Simulation summary

Sc6Rh7Al16 in Fm-3m / r2SCAN+rVV10 / theoretical density: 5.10 g/cm³ / energy relative to competing phases: 5 meV/atom / atomisation energy per atom: 5.23 eV per atom / N(E_F): 0.48 per eV per atom
cubic Mg16S15Br in I-43m, no. 217 / DFT-PBEsol / theoretical density: 2.14 g/cm³ / energy relative to competing phases: 120 meV/atom / N(E_F): 0.11 per eV per atom
cubic CuAuSn in F-43m, no. 216 / DFT-r2SCAN / theoretical density: 11.07 g/cm³ / energy relative to competing phases: 63 meV/atom / atomisation energy per atom: 3.55 eV per atom / N(E_F): 0.33 per eV per atom
WB26N27 in Cm / r2SCAN+rVV10 / theoretical density: 2.89 g/cm³ / energy relative to competing phases: 106 meV/atom / atomisation energy per atom: 6.86 eV per atom
Al4GeC4 in P63mc / r2SCAN+rVV10 / theoretical density: 3.66 g/cm³ / energy relative to competing phases: 114 meV/atom / atomisation energy per atom: 5.61 eV per atom
tetragonal CrTaO4 (chromium tantalate) in I41md, no. 109 / r2SCAN+U / theoretical density: 7.54 g/cm³ / energy relative to competing phases: -21 meV/atom
triclinic CaMg14FeSi8O32 in P-1, no. 2 / r2SCAN+U / theoretical density: 3.30 g/cm³ / energy relative to competing phases: 17 meV/atom
monoclinic Sr7Mn4O15 in P21/c, no. 14 / r2SCAN+U / theoretical density: 5.23 g/cm³ / energy relative to competing phases: -6 meV/atom
orthorhombic YNiGe in Pnma, no. 62 / DFT-r2SCAN / theoretical density: 6.91 g/cm³ / energy relative to competing phases: -35 meV/atom / atomisation energy per atom: 5.05 eV per atom / N(E_F): 0.54 per eV per atom
triclinic Sc30Ti6N36F in P1, no. 1, no spin / DFT-r2SCAN / theoretical density: 4.47 g/cm³ / atomisation energy per atom: 6.52 eV per atom / N(E_F): 0.137 per eV per atom
hexagonal KSc3Se4 in P63/mmc, no. 194 / r2SCAN+rVV10 / theoretical density: 4.47 g/cm³ / energy relative to competing phases: 18 meV/atom / atomisation energy per atom: 4.91 eV per atom / N(E_F): 0.46 per eV per atom
orthorhombic Ta5Au in Cmmm, no. 65 / DFT-r2SCAN / theoretical density: 17.15 g/cm³ / energy relative to competing phases: 58 meV/atom / atomisation energy per atom: 7.23 eV per atom / N(E_F): 0.89 per eV per atom